Simulation summary

| crystal | space group | method | remark | relative energy vs. the Pmmn polymorph [meV per atom] |
|---|---|---|---|---|
| cubic Au2CuIn | #225 | HISS | doubtful: it includes the strain energy of another functional's geometry | 5.10 |